Computed values

crystal & symmetry & method & result \\
\hline
CsSrCuBr4 & P21/m & r2SCAN+rVV10 & EFG Vzz (Cs) -4.71 ×10²¹ V/m²; asymmetry parameter η of the Cs EFG tensor 0.45; Cs quadrupolar coupling magnitude 0.391 MHz; highest nuclear quadrupole resonance frequency of cesium 0.082 MHz; EFG Vzz (Sr) -4.25 ×10²¹ V/m²; asymmetry parameter η of the Sr EFG tensor 0.84 \\
orthorhombic YFe2AsN & Cmcm & r²SCAN & ρλ along the worst axis 74.1 ×10⁻¹⁶ Ω m² \\
La3GeP & Pmmn & r2SCAN+rVV10 & ρλ along the worst axis 32.8 ×10⁻¹⁶ Ω m²; spin polarization of the current 7 % \\
monoclinic Na4MgGe2S6 & C2 & HSE & calculated minimum direct band gap 3.63 eV; calculated Eg^SOC 3.61 eV \\